Within TASK, an O-vacancy–2H complex near the interface of an orthorhombic Hf0.5Zr0.5O2(100) layer on amorphous SiO2 (at a depth of 1.8 Å in orthorhombic Hf0.5Zr0.5O2, measured from interface 1) (remark: one site in one model; shallow levels aren't counted; the passivant doesn't stay bonded at the defect; the defect moves or rebonds away from this site) is found to have a favoured charge state with the Fermi level at the valence band edge of orthorhombic Hf0.5Zr0.5O2 of 4 e and a lowest-formation-energy charge state at the CBM of orthorhombic Hf0.5Zr0.5O2 of -2 e.